We ran r2SCAN on r2SCAN+rVV10 geometries on the reaction Y-O + NH3 → Y-NH2 + H-O of one molecule with one Y-O bond in Y2O3 glass (one typical site with d(Y–O) = 2.16 Å, CN(attacked Y) = 6 O, CN(leaving O) = 4 Y, ∠Y–O–Y = 87°, 100° and 105° to this bond) (remark: the same calculation in r2SCAN+rVV10 missed its lab check on reaction energies; a learned potential made the glass; other bonds change too; the search is unsure in glasses with a metal; the attacked bond doesn't fully break; includes a lasting rearrangement of the glass; includes a settling of the glass itself) and found that its reaction energy (from the free gas and the empty glass, negative if favourable) is 1.01 eV.

When the reaction TiCl4* + H* → TiCl3* + HCl* on Si/Ti-terminated Ti5Si3(0001) is calculated with RPBE//rev-vdW-DF2 (remark: this method puts whole depositions too far uphill; the program warned about an electronic state), the reaction energy (each species adsorbed separately) is 1.36 eV.

We ran rev-vdW-DF2 on Al(CH2CHCH2)I2(ads) → AlI2(ads) + CH2CHCH2(ads) on NiAl(100) with Al termination (remark: this method puts whole depositions too far uphill; an adsorbate has partly split) and found that its reaction energy (each species adsorbed separately) is -0.32 eV.

We ran rev-vdW-DF2 on the reaction Si2H6* → SiH3SiH2* + H* on Si-terminated tetragonal MoSi2(112) precovered with 4.8 Cl per nm² (1.24 nm² cell) (remark: not checked against measurements; the surface itself rearranges; the layer rearranges into a higher form than its reference, and a lower one may exist) and found that its reaction energy (each species adsorbed separately) is -0.37 eV.

We ran rev-vdW-DF2 on loss of N(CH3)2 from adsorbed Al(N(CH3)2)(CH3O), giving Al(CH3O)* + N(CH3)2* on Al-terminated D023-ZrAl3(110) (remark: this method puts whole depositions too far uphill) and found that its reaction energy (each species adsorbed separately) is 0.02 eV.

When AlHCl2* dissociating to AlCl2* + H* on Al/Cu-terminated η2-CuAl(001) (b < c < a) is calculated with optB88-vdW//rev-vdW-DF2 (remark: this method puts whole depositions too far uphill), the reaction energy (each species adsorbed separately) is 0.26 eV.

We ran r2SCAN+rVV10//rev-vdW-DF2 on N(CH3)2* dissociation into CH3NCH2* and H* on Si-terminated NbSi2(10-12) with 5.9 preadsorbed N atoms per nm² (A = 1.53 nm²) (remark: not checked against measurements; the surface itself rearranges; the layer rearranges into a lower form than its reference; the layer has a lower arrangement that the search missed) and found that its reaction energy (each species adsorbed separately) is -0.13 eV.

We ran RPBE//rev-vdW-DF2 on the reaction Al(CH3)ClF* → AlClF* + CH3* on Al/Ru-terminated RuAl(110) (remark: this method puts whole depositions too far uphill) and found that its reaction energy (each species adsorbed separately) is 0.04 eV.

When the etch step (*Ge)2(*GeH)Ge(OH) + HCl(g) → (*Ge)(*GeH)GeCl(OH) + *GeH (HCl breaking the Ge-Ge back bond) on germanium (100)-(2×1) surface whose dimers each carry one OH and one H, with OH always on the same side of the row (the Ge whose 2.45 Å bond is severed, initially bonded to O (1.80 Å) and Ge (2.44, 2.45, 2.52 Å), simulation cell of 1.28 nm²) is calculated with rev-vdW-DF2//r2SCAN+rVV10 (remark: not checked against measurements), the reaction energy (from the separated reactants to the product) is -0.15 eV and the reaction energy (from the separated reactants to the product, at the best site found) is -0.24 eV.

When the ligand transfer F* + Al(CH3)3 → CH3* + AlF(CH3)2, which hands CH3 to a top Hf atom (originally bonded to 5 F and 3 O; already with 2 CH3 in place of as many F) on fluorinated monoclinic HfO2(-111), with 18.3 F per nm² (1.31 nm² cell) is calculated with r2SCAN+rVV10 (remark: not checked against measurements; a surface atom is also pulled from its site; the starting surface has a lower form; the surface is metastable, as it has a lower form), the reaction energy (from the separated reactants to the separated products) is 1.04 eV, the reaction energy (from the separated reactants to the adsorbed products, before desorption) is -1.24 eV and the desorption energy of the gaseous product is 2.28 eV.

We ran r2SCAN+rVV10 on the reaction Si-O + NH3 → Si-NH2 + H-O of one molecule with one Si-O bond in amorphous SiO2 of low density (lowest found in a search over such bonds) (remark: this method missed its lab check on reaction energies; the glass is a bond-switching model) and found that its reaction energy (from the free gas and the empty glass, negative if favourable) is -0.17 eV.

We ran optB88-vdW//rev-vdW-DF2 on the reaction Zr(CH3O)(MeCp)2(CH3)* + H* → Zr(CH3O)(MeCp)(CH3)* + MeCpH* on Si-terminated ZrSi2(021) (axes c < a < b) (MeCpH: 1-methylcyclopentadiene) (remark: this method puts whole depositions too far uphill) and found that its reaction energy (each species adsorbed separately) is -0.44 eV.

When the reaction Ir(MeCp)(cod)* → Ir(cyclo[C(CH2)CHCHCHCH])(cod)* + H* on Ir(100) (cod: 1,5-cyclooctadiene) is calculated with RPBE//rev-vdW-DF2 (remark: this method puts whole depositions too far uphill; an adsorbate's ring lies on the surface, and has nearly left its metal), the reaction energy (each species adsorbed separately) is -1.94 eV.

When Mo(C6H6)2(ads) → Mo(C6H6)(ads) + C6H6(ads) on Mo(321) is calculated with optB88-vdW//rev-vdW-DF2 (remark: this method puts whole depositions too far uphill; an adsorbate's ring lies on the surface, and has nearly left its metal), the reaction energy (each species adsorbed separately) is -0.67 eV.

When the reaction Na-O + H2 → Na-H + H-O of one molecule with one Na-O bond in Na2Si2O5 glass (at one typical 2.24 Å bond of the attacked NaO5 unit, leaving-group O attached to 1 Si and 3 Na, its other bonds at 86°, 116° and 120° to this one) is calculated with PBE0-D3(BJ) on r2SCAN+rVV10 geometries (remark: the same calculation in r2SCAN+rVV10 missed its lab check on reaction energies; a learned potential made the glass; other bonds change too; the search is unsure in glasses with a metal; the attacked bond doesn't fully break; includes a lasting rearrangement of the glass), the reaction energy (from the free gas and the empty glass, negative if favourable) is 1.37 eV.

When the reaction WCl5 → WCl4* + Cl* (dissociative adsorption) on bare TiN(100) (1.16 nm² cell) is calculated with r2SCAN+rVV10 (remark: not checked against measurements), the reaction energy (from the separated reactants to the product) is -5.90 eV.

We ran RPBE//rev-vdW-DF2 on SiH3CH3* → SiH2CH3* + H*, Ni/Si-terminated NiSi(111), 1.9 Me-amd nm⁻² precoverage (1.54 nm² cell, Me-amd: N,N'-dimethylacetamidinate) (remark: not checked against measurements; the layer rearranges into a higher form than its reference, and a lower one may exist; the search may have missed a lower arrangement of the layer) and found that its reaction energy (each species adsorbed separately) is -1.24 eV.

We ran rev-vdW-DF2//r2SCAN+rVV10 on the reaction O-H* + YCp3 → O-Y(C5H5)2* + CpH (first ligand exchange) on hydroxylated α-Al2O3(0001), with 15.3 bridging OH per nm² (1.37 nm² cell) (remark: not checked against measurements) and found that its reaction energy (from the separated reactants to the separated products) is -0.42 eV, its reaction energy (from the separated reactants to the separated products, at the best site found) is -0.74 eV, its reaction energy (from the separated reactants to the adsorbed products, before desorption) is -1.01 eV and its desorption energy of the gaseous product is 0.59 eV.

When SiH2I2(ad) → SiH2I(ad) + I(ad) on Co/Si-terminated CoSi(100) precovered with PF3 at 4.3 × 10¹⁴ cm⁻² (A = 1.17 nm²) is calculated with RPBE//rev-vdW-DF2 (remark: not checked against measurements), the reaction energy (each species adsorbed separately) is -0.10 eV.

We ran rev-vdW-DF2 on BHOC(CH3)(CHC(CH3)(O))* → acac* + BH* on Pt(111) (acac: acetylacetonate) (remark: not checked against measurements) and found that its reaction energy (each species adsorbed separately) is 0.52 eV.

We ran rev-vdW-DF2 on the reaction Rh(acac)(cod)* + O* → Rh(cyclo[CCH2CH2CHCHCH2CH2CH])(acac)* + OH* on Rh(100) (acac: acetylacetonate, cod: 1,5-cyclooctadiene) (remark: this method puts whole depositions too far uphill) and found that its reaction energy (each species adsorbed separately) is -0.68 eV.

We ran rev-vdW-DF2 on H2O* → OH* + H* on Hf/N-terminated HfN(100) (remark: not checked against measurements) and found that its reaction energy (each species adsorbed separately) is -1.31 eV.

We ran r2SCAN+rVV10 on the etch step (*Si)2(*SiI)SiI + Br(g) → (*Si)2SiIBr + *SiI• (Br• breaking the Si-Si dimer bond) on Si(100)-(2×1), with one I on each dimer atom (1.18 nm² cell) (remark: not checked against measurements; includes the strain of a crowded layer; other bonds change too; without the halogen atom's spin-orbit coupling) and found that its reaction energy (from the separated reactants to the product, at the best site found) is 0.05 eV.

We ran optB88-vdW//rev-vdW-DF2 on the dissociation of adsorbed HCOOH into adsorbed CHOH and O on CH2CHCH2-precovered Ru(0001) (2.9 CH2CHCH2 per nm²) (A = 1.02 nm²) (remark: not checked against measurements; an adsorbed state may be short-lived) and found that its reaction energy (each species adsorbed separately) is -0.31 eV.

We ran rev-vdW-DF2 on Si2H6* → 2 SiH3* over Br-covered, Si-terminated Mo3Si(110) at an Br density of 7.4 nm⁻² (A = 1.35 nm²) (remark: not checked against measurements; the layer rearranges into a higher form than its reference, and a lower one may exist; an adsorbed state may be short-lived) and found that its reaction energy (each species adsorbed separately) is 0.78 eV.

When the reaction Al(CH3)2* → AlCH3* + CH3* (decomposition of an adsorbed fragment; the group's CH3 moves to a surface Ga atom that is bonded to its site, and its Al atom bonds to a surface Ga atom that is bonded to its site) at two bonded surface atoms (Ga-CH3 and Sb-Al(CH3)2) on otherwise clean GaSb(110) surface (surface supercell of 1.58 nm²) is calculated with ωB97M-V//r2SCAN+rVV10 (remark: not checked against measurements; the surface rearranged as it relaxed), the reaction energy is 0.61 eV.

We ran rev-vdW-DF2 on splitting of chemisorbed CHCC into adsorbed CCC and a hydrogen adatom on Si-terminated Mo5Si3(110) (remark: not checked against measurements) and found that its reaction energy (each species adsorbed separately) is -0.10 eV.

We ran r2SCAN on r2SCAN+rVV10 geometries on the reaction Si-O + H2 → Si-H + H-O of one molecule with one Si-O bond in ZrSiO4 glass (one site selected for a low-lying product, d(Si–O) = 1.67 Å, attacked Si with 4 O neighbors, leaving O with 1 Si and 2 Zr, ∠ at O = 98° and 105° from this bond) (remark: the same calculation in r2SCAN+rVV10 missed its lab check on reaction energies; a learned potential made the glass; the search is unsure in glasses with a metal) and found that its reaction energy (from the free gas and the empty glass, negative if favourable) is 0.60 eV.

When the ligand transfer F* + TiCl4 → Cl* + TiFCl3, which hands Cl to the added Al atom (originally bonded to 5 F; already with 2 Cl in place of as many F) on α-AlF3 (01-12) surface with one additional AlF3 unit on it (cell area 1.92 nm²) is calculated with rev-vdW-DF2//r2SCAN+rVV10 (remark: not checked against measurements; a state may be metastable), the reaction energy (from the separated reactants to the separated products, in the surface's lowest form found) is 0.19 eV.

We ran rev-vdW-DF2 on splitting of chemisorbed NiCl2 into adsorbed NiCl and a chlorine adatom on Al-terminated Ni2Al3(10-11) (remark: this method puts whole depositions too far uphill) and found that its reaction energy (each species adsorbed separately) is -0.26 eV.

When the reaction SiH(NMe2)3 → SiH(NMe2)2* + NMe2* (dissociative adsorption) on clean amorphous InGaZnO4 surface (simulation cell of area 1.16 nm²) is calculated with HSE06-D3(BJ)//r2SCAN+rVV10 (remark: not checked against measurements; one patch of a glass that a learned potential made), the reaction energy (from the separated reactants to the product) is -1.68 eV and the reaction energy (from the separated reactants to the product, at the best site found) is -3.58 eV.

We ran RPBE//rev-vdW-DF2 on the reaction H2* → 2 H* on Al-terminated γ-TiAl(110) precovered with 7.3 I per nm² (A = 1.37 nm²) (remark: not checked against measurements; the surface itself rearranges; the layer rearranges into a lower form than its reference; an adsorbed state may be short-lived; the search may have missed a lower arrangement of the layer; may include a further rebuilding of the surface) and found that its reaction energy (each species adsorbed separately) is -1.45 eV.